DFT results

formula, space group, measured, functional, G-modulus [GPa], modulus of elasticity in tension [GPa], Poisson ratio, theoretical density [g/cm³], bulk modulus [GPa], A^U
monoclinic CaFe₂Ge₂, C2/m, -, r2SCAN, 54.9, 135, 0.23, 5.75, 81.5, 0.18
rhombohedral RbPt₂Te₃, R3̄m, -, r²SCAN+rVV10, 15.6, 39.7, 0.27, 7.75, 24.2, 1.7
monoclinic SrTiGeO₅, P2₁/c, -, r2SCAN, 47.7, 126, 0.32, 4.67, 109, 4.5
tetragonal Hf₂CoNiIr₂Al₂, P4̄m2, -, r2SCAN, 73.3, 196, 0.34, 12.8, 199, 0.79
cubic Hf₃ZrN, Pm3̄m, -, r2SCAN, 81.1, 206, 0.27, 11.6, 149, 0.33
monoclinic InAlS₂, C2/m, -, r²SCAN+rVV10, 15.6, 38.7, 0.24, 3.53, 20.8, 1.9
C14H10ClN3S, P-1, -, r²SCAN+rVV10, 4.3, 11.1, 0.29, 1.46, 8.2, 2.4
triclinic ZnVO₃, P1̄, -, r²SCAN+U, 25.7, 66.8, 0.30, 3.99, 45.5, 2.7
monoclinic C₁₄H₁₂CdN₄OS₂, C2/c, -, r²SCAN+rVV10, 7.9, 20.9, 0.32, 1.91, 17.6, 1.0
orthorhombic CsLaZnTe₃, Cmcm, "density = 5.248 g/cm³ (orthorhombic, 153 K, calculated from X-ray cell)", r²SCAN+rVV10, 10.8, 27.5, 0.27, 5.22, 18.9, 3.2
tetragonal Sc₅Ni₂Te, I4/mcm, -, r2SCAN, 32.7, 86.2, 0.32, 4.90, 79.8, 1.1
orthorhombic La₃Pt₄Zn₄, Immm, -, r2SCAN, 24.9, 69.1, 0.39, 10.8, 101, 2.1